| Formula | Symmetry | Method | Volume [Å³/atom] |
|---|---|---|---|
| SrVO3F | P21/m | r2SCAN | 15.1 |